{"formula": "thorium nickel carbide (Th2NiC)", "sg": "Cmcm, no. 63", "xc": "derived from the RPA on the volume (on r²SCAN's orbitals)", "RPA partial density of Th [g/cm3]": 9.45}
{"formula": "La-Th-Bi compound LaTh3Bi4", "sg": "Cmmm, no. 65", "xc": "derived from the RPA on the volume (on r²SCAN's orbitals)", "RPA partial density of Th [g/cm3]": 4.30}
{"formula": "Th2PtP2", "sg": "P63/mmc", "xc": "derived from the RPA on the volume (on r²SCAN's orbitals)", "RPA partial density of Th [g/cm3]": 7.06}
{"formula": "lanthanum thorium nitride (LaTh3N4)", "sg": "Cmmm, no. 65", "xc": "derived from the RPA on the volume (on r²SCAN's orbitals)", "RPA partial density of Th [g/cm3]": 8.28}
{"formula": "thorium palladium silicide (Th3Pd2Si4)", "sg": "C2/m, no. 12", "xc": "derived from the RPA on the volume (on r²SCAN's orbitals)", "RPA partial density of Th [g/cm3]": 6.19}
{"formula": "C2SeTh2", "sg": "C2/c, no. 15", "xc": "derived from the RPA on the volume (on r²SCAN's orbitals)", "RPA partial density of Th [g/cm3]": 7.79}
{"formula": "Th-Ni compound Th5Ni6", "sg": "Cmmm, no. 65", "xc": "derived from the RPA on the volume (on r²SCAN's orbitals)", "RPA partial density of Th [g/cm3]": 8.34}
{"formula": "thorium aluminum carbide (ThAl4C4)", "sg": "I4/m, no. 87", "xc": "derived from the RPA on the volume (on r²SCAN's orbitals)", "RPA partial density of Th [g/cm3]": 3.39}